First-principles data

When Mn$_{2}$Pt$_{8}$P (space group P4/mmm, no. 123) is calculated with r2SCAN, the heat of formation is -0.53 eV atom⁻¹.